DFT results

## tetragonal (P42/nmc) ZrO2 with Al on 12.5% of the cation sites and W on 6.25% of the cation sites, stress-free, one quasi-random Zr26Al4W2O64 cell
r2SCAN+rVV10 results
remark: the tetragonal cell is distorted, and is tetragonal only on average
effective number of nearest neighbors of Al: 4.5
mean bond length at Al sites: 1.848 Å
effective number of nearest neighbors of Zr: 6.4
mean bond length at Zr sites: 2.137 Å
effective number of nearest neighbors of W: 5.3
mean bond length at W sites: 1.898 Å

## P21/c Hf₀.₅Zr₀.₅O₂ with 12.5% of the cations replaced by Al, charge-balanced by O vacancies at 3.12% site concentration, no applied stress, one SQS realization with cell contents Hf₁₄Zr₁₄Al₄O₆₂
r2SCAN+rVV10 results
effective number of nearest neighbors of Al: 5.3
mean bond length at Al sites: 1.914 Å
effective number of nearest neighbors of Hf: 6.5
mean bond length at Hf sites: 2.111 Å
effective number of nearest neighbors of Zr: 6.5
mean bond length at Zr sites: 2.129 Å

## Al₀.₆₇Sc₀.₃₃N:B (8.33 cat%), layered hexagonal structure with the layers fixed flat, epitaxially strained to the (0001) plane of the wurtzite phase at 0% biaxial strain, single Al₂₈Sc₁₆B₄N₄₈ SQS
r2SCAN+rVV10 results
effective number of nearest neighbors of Al: 3.5
mean bond length at Al sites: 1.870 Å
effective number of nearest neighbors of Sc: 4.3
mean bond length at Sc sites: 2.067 Å
effective number of nearest neighbors of B: 2.9
mean bond length at B sites: 1.512 Å

## monoclinic (P21/c) ZrO2 with Al on 3.12% of the cation sites, Ga on 3.12% of the cation sites and compensating vacancies on 1.56% of the O sites, stress-free, one quasi-random Zr30AlGaO63 cell
r2SCAN+rVV10 results
effective number of nearest neighbors of Al: 5.6
mean bond length at Al sites: 1.952 Å
effective number of nearest neighbors of Zr: 6.5
mean bond length at Zr sites: 2.133 Å
effective number of nearest neighbors of Ga: 4.6
mean bond length at Ga sites: 1.954 Å